Task: estimate the rev-vdW-DF2 result for solid Fe2(ptac)4(OEt)2 (molecular crystal, space group P-1, 1 formula unit per primitive cell).
Answer: average length of the Fe–O bonds 2.016 angstrom, closest intermolecular F···H contact 2.54 angstrom, shortest intermolecular H···H distance 2.29 angstrom and closest intermolecular F···C contact 3.16 angstrom